| compound | symmetry | system | method | remark | result |
|---|---|---|---|---|---|
| PdPtIn4 | P4/mmm | - | r²SCAN | - | hyperbolic bandwidth 0.00 eV; CIE 1976 a,b chroma 17; L* 81; a* value 14; CIE 1976 colour parameter b* 9; lowest of the three principal plasma energies 7.83 eV |
| ThFe3Co2 | P6/mmm | - | r²SCAN | - | magnetization M 1.68 μ_B/atom |
| Nd2Ti3O9 | C2/m | - | PBEsol | 4f moments left out | magnetization M 0.00 μ_B/atom |
| SrYNi2P2 | P6_3/mmc | - | r²SCAN | - | phonon-limited resistivity along the most conductive direction at room temperature 13.08 uOhm cm; ratio of the resistivity along the least conductive direction to that along the most conductive 14.44; phonon-limited resistivity at 77 K from the Ziman formula (r2SCAN) 2.31 uOhm cm; phonon-limited (1/ρ)(dρ/dT) at room temperature from r2SCAN 0.385 % per K; Drude mean free time of electrons at room temperature from the r2SCAN functional 17.9 fs; intraband plasma energy at the r2SCAN level 3.79 eV |
| CaLuRh4 | F-43m | wavelength: 633, thickness: 10 | PBEsol | - | lowest of the three principal plasma energies 4.52 eV; spectral reflectance at 633 nm 74 %; Q_LSP (−ε′/ε″) at 633 nm 0.87; L* 85; a* value 3; CIE 1976 colour parameter b* 7 |
| MnCuAs2 | P-3m1 | - | r²SCAN | - | transport spin polarisation Pt (negative for minority spin) 0.0 %; minimum plasma frequency over all directions 4.13 eV; highest Drude plasma frequency along any direction 5.10 eV; ρ0λ 14.2 10⁻¹⁶ Ω m²; resistivity times electron mean free path along the axis where the product is smallest 12.6 10⁻¹⁶ Ω m²; resistivity × electron MFP, worst axis 19.0 10⁻¹⁶ Ω m² |
| ordered Mg0.5Hg0.5O | R-3m | - | r²SCAN | - | electron density-of-states effective mass 1.90 mₑ; smallest principal value of the conduction-band effective mass tensor 0.37 mₑ; electron effective mass in the heaviest direction 1.15 mₑ; energy separation to the next conduction band at the CBM 3.14 eV; density of states effective mass of holes mdh 4.50 mₑ; hole effective mass in the lightest direction 1.42 mₑ |
| HgInSb | P6_3/mmc | - | r2SCAN, intrinsic part, bands filled at 300 K | - | spin Hall conductivity (r2SCAN) 638 ħ/e S/cm; r²SCAN intrinsic SHC for a spin current polarized along its flow direction 198 ħ/e S/cm |
| Na2ThTi3O9 | P2_1/c | - | r²SCAN | - | static k value 269.4 |
| potassium fluoborate | I-42m | - | r²SCAN | - | ion-clamped dielectric constant 1.73 |
| Rh2Cu2Sb | R-3m | - | r2SCAN+rVV10 | - | magnetization M 0.00 μ_B/atom |
| MgTiNi2Sb2 | I-42d | - | r2SCAN+rVV10 | - | ρ_calc 6.87 g/cm³; decomposition energy (negative if stable) -72 meV/atom; cohesive energy (E_coh) 4.31 eV per atom |